Calculated properties

r2SCAN run on Mo [Im-3m], substitutional-interstitial W-N pair (W on the Mo site), 108-site supercell, pair separation 3.93 Å, 1 common host neighbor, N coordinated by 6 Mo finished: shortest N-Mo distance = 1.94 Å